compound & symmetry & functional & bulk modulus [GPa] \\
\hline
Mg$_{4}$Cu$_{4}$Sn$_{3}$Sb & No. 215 & PET-OMAD-S (machine-learned potential) & 69 \\
SnSSe & I212121 & r2SCAN meta-GGA & 14 \\
CdHg$_{3}$S$_{2}$Te$_{2}$ & No. 160 & Stillinger-Weber (force field) & 51 \\
CaCo$_{2}$SiGa & No. 107 & MACE-MPA-0 (machine-learned potential) & 85 \\
ordered Sr$_{0.75}$Ca$_{0.25}$H$_{2}$ & No. 139 & DFT (PBEsol) & 40 \\
Hg$_{3}$S$_{2}$Se & No. 15 & PET-OMat-S (machine-learned potential) & 9 \\
In3PAs2 & Cmc21 & GFN1-xTB (tight binding) & 58 \\
Y$_{3}$RhIn$_{2}$Al$_{3}$ & No. 189 & DFT (PBEsol) & 86 \\